formula; symmetry; system; method; ħω_p (r2SCAN, incl. any SOC correction) [eV]
HfTi3N4 (hafnium titanium nitride); Pm-3m, No. 221; -; the bands' velocities (r²SCAN, with PBEsol's spin-orbit correction); 7.61
TaNb4C5 (tantalum niobium carbide); Immm, No. 71; -; the bands' velocities (r²SCAN, with PBEsol's spin-orbit correction); 7.40
Heusler Ni2HfAl; Fm-3m, No. 225; -; the bands' velocities (r²SCAN, with PBEsol's spin-orbit correction); 4.61
Ta-Ga compound Ta3Ga2; P4/mbm, No. 127; -; the bands' velocities (r²SCAN, with PBEsol's spin-orbit correction); 3.66
La3Te4; I-43d; -; the bands' velocities (r²SCAN, with PBEsol's spin-orbit correction); 1.99
ThCoGe2 (thorium cobalt germanide); Cmcm, No. 63; -; the bands' velocities (r²SCAN, with PBEsol's spin-orbit correction); 3.87
Sc2BiTe (scandium bismuth telluride); R-3m, No. 166; -; the bands' velocities (r²SCAN, with PBEsol's spin-orbit correction); 3.97
C15 TaV2; -; -; the bands' velocities (r²SCAN, with PBEsol's spin-orbit correction); 2.99
TaAlGe (tantalum aluminum germanide); Fdd2, No. 43; -; the bands' velocities (r²SCAN, with PBEsol's spin-orbit correction); 4.36
Hf2Ge3Si; Pmma; -; the bands' velocities (r²SCAN, with PBEsol's spin-orbit correction); 3.90
La2Th3; R-3m; -; the bands' velocities (r²SCAN, with PBEsol's spin-orbit correction); 3.81
In4SbSe3; I4/mmm; -; the bands' velocities (r²SCAN, with PBEsol's spin-orbit correction); 5.43
Hf-W-Re compound Hf2W3Re2; I4/mmm, No. 139; spin-orbit: if heavy; the bands' velocities (r²SCAN, with PBEsol's spin-orbit correction); 4.18
Zr-Al-Pb compound Zr5AlPb3; P63/mcm, No. 193; -; the bands' velocities (r²SCAN, with PBEsol's spin-orbit correction); 2.45
CaHf3N4 (calcium hafnium nitride); Pm-3m, No. 221; spin-orbit: if heavy; the bands' velocities (r²SCAN, with PBEsol's spin-orbit correction); 6.48
Th-Ru-Al compound Th3Ru2Al4; P-6, No. 174; -; the bands' velocities (r²SCAN, with PBEsol's spin-orbit correction); 2.27
Mg3Ir2P2 (magnesium iridium phosphide); Cmcm, No. 63; -; the bands' velocities (r²SCAN, with PBEsol's spin-orbit correction); 1.94
In3SbTe2; Immm; -; the bands' velocities (r²SCAN, with PBEsol's spin-orbit correction); 5.66
LaTaSi3 (lanthanum tantalum silicide); P63/mmc, No. 194; -; the bands' velocities (r²SCAN, with PBEsol's spin-orbit correction); 3.01
NiAs-type CuSn; -; -; the bands' velocities (r²SCAN, with PBEsol's spin-orbit correction); 8.18
Rb-Pt-Sn compound RbPt4Sn12; Im-3, No. 204; -; the bands' velocities (r²SCAN, with PBEsol's spin-orbit correction); 2.66
Hf4N3 (hafnium nitride); R-3m, No. 166; -; the bands' velocities (r²SCAN, with PBEsol's spin-orbit correction); 4.18
Hf3C2N; P-3m1, No. 164; spin-orbit: if heavy; the bands' velocities (r²SCAN, with PBEsol's spin-orbit correction); 5.45
Ti-Ta-Mo compound Ti2Ta3Mo4; P-3m1, No. 164; -; the bands' velocities (r²SCAN, with PBEsol's spin-orbit correction); 4.83